First-principles data

3C-SiC [F-43m, cubic], point defect Fe<sub>Si</sub>, charge state +2, 2 unpaired electrons, free-carrier scattering neglected, defect concentration 1 × 10²⁰ cm⁻³ / r2SCAN + T-matrix and Boltzmann transport (remark: this method missed its lab check on dopants that give free carriers; the defect's scattering is probably a little low; leaves out scattering by the defect's spin or reorientation) / avg. phonon-defect scattering rate (ΔIFC only, f = 2 THz): 0.11 ns⁻¹ / avg. phonon-defect scattering rate (ΔIFC only, f = 3 THz): 0.57 ns⁻¹ / avg. phonon-defect scattering rate (ΔIFC only, f = 4 THz): 1.8 ns⁻¹ / avg. phonon-defect scattering rate (ΔIFC only, f = 6 THz): 8.4 ns⁻¹ / avg. phonon-defect scattering rate (ΔIFC only, f = 8 THz): 34 ns⁻¹ / avg. phonon-defect scattering rate (ΔIFC only, f = 12 THz): 60 ns⁻¹